Computed values

| formula | space group | case | method | remark | activation barrier for capture of a hole at charge +1, Marcus model [eV] |
|---|---|---|---|---|---|
| β-gallium oxide | C2/m | Ta at the Ga position, Ga sublattice position coordinated by 6 O atoms, mean separation 2.00 Å, total spin magnetization 0 μB (charge state +2), 1 μB (charge state +1) | HSE06 | the host also self-traps holes; from an extrapolated curve; such barriers missed their lab check, and real ones can be far lower | 1.90 |